orthorhombic chromium(III) vanadate (space group No. 63), 300 K / r2SCAN+U / lattice thermal conductivity along the a axis within a single 100 nm grain 15 W/mK / lattice thermal conductivity along the b axis within a single 100 nm grain 14 W/mK / κ_L along c in a single 100 nm grain 16 W/mK
Ba4Hf3O10 (space group No. 139), mobile holes (h⁺) / HSE06+SOC / maximum PF/τ at room temperature 25 ×10¹⁰ W/(m K² s) / maximum PF/τ at 600 K 37 ×10¹⁰ W/(m K² s) / maximum PF/τ at 900 K 43 ×10¹⁰ W/(m K² s)